crystal  symmetry  case  method  lattice constant a [Å]  lattice constant c [Å]  density [g/cm³]  mean distance to the nearest neighbour [Å]  shortest distance from Te to its first shell of neighbours [Å]  longest distance from Te to its first shell of neighbours [Å]
CoSb6Te2  P-62m, hexagonal  at 1 GPa  LDA  8.197  3.812  7.822  2.858  3.256  3.284